Calculated properties

2H-ScCuO2, +1.12% shear deformation between [0001] and [11-20] by PET-OMAD-S (machine-learned potential) → elastic strain energy 0.028 meV per atom, τ 0.076 GPa